We ran WC on V₂MoRu (space group Fm-3m) (at a pressure of 6 GPa) (remark: without LO-TO splitting) and found that its maximum zone-center phonon frequency (no LO-TO splitting) is 266 cm-1.

When TaNbC₂ (space group P-6m2) ((0001) in-plane biaxial strain of -0.8%) is calculated with PET-OMat-S (machine-learned potential), the cell volume per atom is 11.5 Å3/atom.

We ran PET-OMat-S (machine-learned potential) on Na₂VF₆ (space group C2/m) and found that its lowest zone-center optical phonon frequency (negative if imaginary) is -70.85 cm-1.

We ran r2SCAN on TaNb₄As₅ (space group C2/m) and found that its D_calc is 8.382 g/cc, its mean nearest-neighbour (NN) spacing is 2.622 Å, its lattice constant a is 12.00 Å, its unit-cell parameter b is 3.491 Å, its lattice parameter c is 9.755 Å and its interaxial angle β in the conventional cell is 115.9 degrees.

We ran PBEsol on lithium aluminum disulfide (LiAlS₂) (space group Pmmm) and found that its lattice constant a is 3.333 Å, its unit-cell parameter b is 3.813 Å, its lattice parameter c is 6.611 Å, its D_calc is 1.938 g/cc and its mean nearest-neighbour (NN) spacing is 2.367 Å.

We ran SevenNet-0 (machine-learned potential) on LuAgOS (space group I-4m2) and found that its lowest zone-center optical phonon frequency (negative if imaginary) is -223.3 cm-1.

When MgIn₂HfO₆ (space group P-6m2) is calculated with PBE, the electron effective mass m* is 0.71 m0.

We ran rev-vdW-DF2 on Al7As4Sb3 (space group R3m) (-4.5% biaxial strain in the (0001) plane) and found that its cell volume per atom is 24.6 Å3/atom.

When KGdIr₂Se₆ (space group P4/mmm) is calculated with PW91+U, the N(E) within ~0.2 eV of E_F is 0.790 states/eV per atom and the near-E_F spin polarization is -2.20 %.

When HgSiO₃ (space group C2/m) is calculated with PBEsol, the calculated band gap E_g is 0.37 eV.

When TiZr₂Al (space group R-3m) (+0.8% strain applied along the [11-20] axis) is calculated with PBE, the cell volume per atom is 19.9 Å3/atom.

When NaZnHBr2 (space group Pmmm) is calculated with PBE, the calculated band gap E_g is 1.63 eV.

We ran PET-OMat-S (machine-learned potential) on Sc₃InAlN₅ (space group C2/c) and found that its arithmetic mean of the Voigt and Reuss shear moduli is 124.6 GPa, its polycrystalline Young's modulus (Hill) is 308.9 GPa, its maximum zone-centre vibrational frequency of the computational cell is 647.1 cm-1, its ΔE relative to the Imm2 configuration is -14.54 meV per atom, its Poisson's ratio (Hill) is 0.239 and its aggregate compressional wave velocity V_P is 8.419 km s⁻¹.

When Na₂ZnHfO₄ (space group C2/m) (+3.6% shear deformation between [010] and [100]) is calculated with PBE0, the calculated direct band gap is 5.801 eV.

When Mn₇FeNi₈ (space group Fmmm) (+0.5% strain applied along the [100] axis) is calculated with PBE, the lattice constant a is 5.696 Å, the unit-cell parameter b is 11.37 Å, the lattice parameter c is 12.20 Å, the D_calc is 7.650 g/cc, the mean nearest-neighbour (NN) spacing is 2.510 Å and the min. Ni–1NN distance is 2.500 Å.

When Fe2CoNi (space group P4/mmm) is calculated with EAM (force field), the arithmetic mean of the Voigt and Reuss shear moduli is 54.23 GPa, the polycrystalline Young's modulus (Hill) is 145.9 GPa, the elastic constant C11 is 177.3 GPa, the elastic constant C12 is 145.8 GPa, the elastic constant C13 is 146.5 GPa and the elastic constant C33 is 177.9 GPa.

We ran PBEsol on InAl₅Sb₆ (space group P3m1) and found that its D_calc is 4.499 g/cc, its mean nearest-neighbour (NN) spacing is 2.685 Å, its lattice constant a is 4.388 Å, its lattice parameter c is 21.70 Å and its average distance from the Sb site to its first coordination shell is 2.691 Å.

We ran PBE on 2H-CuGaO2 (space group P63/mmc) (-0.8% biaxial strain in the (0001) plane) and found that its lowest zone-center optical phonon frequency (negative if imaginary) is 51.83 cm-1.

When EuCdSTe (space group R3m) is calculated with PET-OMat-S (machine-learned potential), the lowest zone-center optical phonon frequency (negative if imaginary) is 44.80 cm-1.

We ran PBE0 on GaAlSb₂ (space group P-4m2) and found that its calculated band gap E_g is 1.73 eV.

When Zn₅S₃Se₂ (space group Cm) (+2% strain applied along the [001] axis) is calculated with mBJ, the calculated direct band gap is 3.095 eV.

We ran PBEsol on TiWN₂ (space group Pmm2) and found that its enthalpy of formation is -1.25 eV per atom.

When TaV₂MoO₆ (space group R3) is calculated with CHGNet 0.3.0 (machine-learned potential) (remark: doubtful: it relaxed to a cell whose proportions differ from the given one's by over 8%), the arithmetic mean of the Voigt and Reuss shear moduli is 28.83 GPa, the polycrystalline Young's modulus (Hill) is 79.03 GPa, the elastic constant C11 is 141.9 GPa, the elastic constant C12 is 92.03 GPa, the elastic constant C13 is 81.36 GPa and the elastic constant C33 is 127.7 GPa.

When a sheet of NbMoS₃Se (uniaxial strain of +0.75% parallel to the shortest primitive vector) is calculated with r2SCAN+rVV10 (remark: doubtful), the E_vac − E_F is 6.14 eV.